{"formula": "VO(AsO4)", "sg": "No. 62", "xc": "DFT-r2SCAN", "electrons per atom (filled shells, O 2p)": 4.8, "band centre from the valence band top (filled shells, O 2p) [eV]": -2.50}
{"formula": "LaAgAl", "sg": "No. 44", "xc": "DFT-r2SCAN", "electrons per atom (filled shells, Al 3p)": 2.3, "band centre from the Fermi level (filled shells, Al 3p) [eV]": -1.86}